Simulation summary

PBEsol predicts that lanthanum indium scandium oxide (LaIn$_2$ScO$_6$) [P1, no. 1] has a ΔE$_{mix}$ vs. R$\bar{3}$ In$_3$ScO$_6$ and R$\bar{3}$ La$_3$ScO$_6$ of 39.44 meV atom⁻¹.

r2SCAN gives lanthanum indium scandium oxide (La$_3$In$_3$Sc$_2$O$_{12}$) [R3, no. 146] a ΔE$_{mix}$ vs. R$\bar{3}$ In$_3$ScO$_6$ and R$\bar{3}$ La$_3$ScO$_6$ of 49.37 meV atom⁻¹.